First-principles data

Compound; Symmetry; Theory; Result
B2 Mg2 Nb1 Rh5; P4/mbm; DFT-r2SCAN; "colour CIELAB (L*) 75; colour CIELAB (a*) 0.00; colour CIELAB (b*) -3; colour CIELAB (C*) 4"
C15H9ClO; P21; DFT-HSE06; "calculated least direct gap 2.46 eV; calculated band gap with spin-orbit coupling 2.46 eV"